DFT results

Q: What does HSE06 + spin-orbit coupling give for Si0.78125Ge0.21875/Si0.9375Ge0.0625 on Si(001)?
A: The CBO (Si0.9375Ge0.0625 − Si0.78125Ge0.21875) is -0.0476 eV, the VBO (Si0.78125Ge0.21875 − Si0.9375Ge0.0625) is 0.165 eV, the calculated bandgap of Si0.78125Ge0.21875 is 0.956 eV and the calculated bandgap of Si0.9375Ge0.0625 is 1.07 eV.

Q: What does HSE06 + spin-orbit coupling give for In0.375Ga0.625As/In0.3125Ga0.6875As0.375P0.625, pseudomorphic on In0.375Al0.625As(001)?
A: The CBO (In0.3125Ga0.6875As0.375P0.625 − In0.375Ga0.625As) is 0.360 eV, the VBO (In0.375Ga0.625As − In0.3125Ga0.6875As0.375P0.625) is 0.114 eV, the calculated bandgap of In0.375Ga0.625As is 0.726 eV and the calculated bandgap of In0.3125Ga0.6875As0.375P0.625 is 1.20 eV.

Task: estimate the HSE06 + spin-orbit coupling result for In0.3125Al0.6875N/GaN on In0.3125Al0.6875N(0001).
Answer: CBO (GaN − In0.3125Al0.6875N) 0.0588 eV and calculated bandgap of GaN 2.98 eV

Q: What does HSE06 + spin-orbit coupling give for Al0.375Ga0.625As/Al0.1875Ga0.8125As, pseudomorphic on GaAs(001)?
A: The CBO (Al0.1875Ga0.8125As − Al0.375Ga0.625As) is -0.170 eV, the VBO (Al0.375Ga0.625As − Al0.1875Ga0.8125As) is -0.109 eV, the calculated bandgap of Al0.375Ga0.625As is 1.81 eV and the calculated bandgap of Al0.1875Ga0.8125As is 1.53 eV.

Task: estimate the HSE06 + spin-orbit coupling result for GaSb/In0.25Al0.5Ga0.25As0.5625Sb0.4375, pseudomorphic on GaSb(001).
Answer: CBO (In0.25Al0.5Ga0.25As0.5625Sb0.4375 − GaSb) -0.0695 eV, VBO (GaSb − In0.25Al0.5Ga0.25As0.5625Sb0.4375) 0.441 eV, calculated bandgap of GaSb 0.589 eV and calculated bandgap of In0.25Al0.5Ga0.25As0.5625Sb0.4375 0.961 eV

Q: What does HSE06 + spin-orbit coupling give for In0.4375Al0.375Ga0.1875As/Al0.6875Ga0.3125As0.6875Sb0.3125 on InP(001)?
A: The CBO (Al0.6875Ga0.3125As0.6875Sb0.3125 − In0.4375Al0.375Ga0.1875As) is 0.493 eV, the VBO (In0.4375Al0.375Ga0.1875As − Al0.6875Ga0.3125As0.6875Sb0.3125) is -0.189 eV, the calculated bandgap of In0.4375Al0.375Ga0.1875As is 1.20 eV and the calculated bandgap of Al0.6875Ga0.3125As0.6875Sb0.3125 is 1.50 eV.

Q: What does a dielectric-dependent hybrid + spin-orbit coupling give for β-Al1.5In0.5O3/β-Al0.75Ga1.25O3, pseudomorphic on β-Ga2O3(001)?
A: The CBO (β-Al0.75Ga1.25O3 − β-Al1.5In0.5O3) is -0.197 eV, the calculated bandgap of β-Al1.5In0.5O3 is 6.11 eV and the calculated bandgap of β-Al0.75Ga1.25O3 is 5.71 eV.

Q: What does HSE06 + spin-orbit coupling give for GaAs0.4375P0.5625/AlAs, pseudomorphic on GaAs(001)?
A: The CBO (AlAs − GaAs0.4375P0.5625) is -0.161 eV, the VBO (GaAs0.4375P0.5625 − AlAs) is 0.422 eV, the calculated bandgap of GaAs0.4375P0.5625 is 1.71 eV and the calculated bandgap of AlAs is 1.97 eV.